{"formula": "quadruple perovskite LaCu₃Fe₄O₁₂", "xc": "hybrid DFT (HSE06)", "electronic permittivity": 7.54, "refractive index": 2.75, "birefringence": 0.000, "reflectance below the gap": 0.217, "electronic polarisability [Å³ per formula unit]": 33.5}